First-principles data

Compound & Case & Theory & Remark & Result \\
\hline
amorphous La2Si2O7 & reaction Si-O + NH3 → Si-NH2 + H-O of one molecule with one Si-O bond, at one 1.71 Å bond picked as typical, with the attacked Si bonded to 4 O, and the leaving O to 2 Si and 1 La at angles of 88° and 127° to the bond & r²SCAN+rVV10 & a learned potential made the glass; other bonds change too; the highest of 2 saddles; rough, as the saddle's unstable mode wasn't resolved; includes a lasting rearrangement of the glass; a higher saddle may lie on the way & ΔZPE‡ relative to the separated gas molecule and glass host 0.10 eV \\
β-Si$_3$N$_4$(0001) with 6.0 surface NH$_2$ and 6.0 surface NH species per square nanometre & reaction N-SiH2(NEt2)* + NH2 → N-SiH(NH2)(NEt2)* + H (ligand's substitution by a radical; following N-H* + SiH2(NEt2)2 → N-SiH2(NEt2)* + HNEt2; the grafted Si is bonded to one NH of the surface), 1.50 nm² cell & r²SCAN+rVV10 & - & zero-point energy correction to the transition-state energy relative to the separated reactants 0.11 eV; zero-point correction to ΔE$_{rxn}$, from the separated reactants to the separated products -0.02 eV \\